Simulation summary

crystal & case & functional & remark & result \\
\hline
oxygen-vacancy–hydrogen complex near the interface of an amorphous SiO$_{2}$ film on amorphous InGaZnO$_{4}$ & 1.3 Å into the amorphous InGaZnO4 from interface 1 & hybrid DFT (HSE06) & one site in one model; a metastable level; the glass itself may hold the carrier; the passivant doesn't stay bonded at the defect; includes a wider rearrangement of the stack; this method missed its lab check & transition level above valence band of amorphous InGaZnO4 (+2/+1) 2.09 eV \\
near-interfacial V_O in an amorphous Al$_{2}$O$_{3}$/InGaZnO$_{4}$ bilayer, both layers amorphous & 5.1 Å into the amorphous Al2O3 from interface 2 & TASK & one site in one model; one charge is only metastable; the same calculation in HSE06 missed its lab check & transition level above valence band of amorphous InGaZnO4 (+1/0) 2.49 eV \\
near-interfacial V_O in an amorphous HfO$_{2}$/InGaZnO$_{4}$ bilayer, both layers amorphous & 1.1 Å into the amorphous HfO2 from interface 1 & DFT (r2SCAN) & one site in one model; one charge is only metastable; the same calculation in HSE06 missed its lab check & transition level above valence band of amorphous InGaZnO4 (+1/0) 3.08 eV \\